{"formula": "Mg3HgTe4", "sg": "No. 215", "xc": "HSE06 hybrid DFT", "calculated band gap [eV]": 1.96}
{"formula": "Nb4Ni4SiGe3", "sg": "I4mm", "case": "+0.75% uniaxial strain along [110]", "xc": "HSE06 hybrid DFT", "calculated band gap [eV]": 0.00}
{"formula": "WO3", "sg": "No. 221", "case": "biaxially strained by +2.4% in the (111) plane", "experiment": "unstrained WO3 (P21/c): band gap 2.76 eV", "xc": "PBEsol+SOC", "calculated band gap [eV]": 0.33}
{"formula": "CaPb4S5", "sg": "No. 71", "xc": "DFT (PBEsol)", "calculated band gap [eV]": 0.69}
{"formula": "MgCdPb4S2Se4", "sg": "No. 8", "xc": "WC", "calculated band gap [eV]": 1.09}
{"formula": "Ga3Al5P8", "sg": "No. 156", "xc": "MS-PBEl", "calculated band gap [eV]": 1.93}
{"formula": "Lu2BiSbO8", "sg": "C2", "xc": "BEEF-vdW", "calculated band gap [eV]": 0.85}
{"formula": "cubic KTaO3", "case": "[001], [110] shear strain component = +3.6%", "experiment": "unstrained KTaO3 (perovskite, Pm-3m): band gap 3.6 eV", "xc": "HSEsol", "calculated band gap [eV]": 3.46}